| Formula | Symmetry | Functional | Calculated bandgap energy [eV] |
|---|---|---|---|
| rhombohedral zinc metagermanate (ZnGeO₃) | R-3, rhombohedral | DFT (r2SCAN) | 1.9 |
| orthorhombic Co₄FeRu | Pmmm, orthorhombic | DFT (r2SCAN) | 0.0 |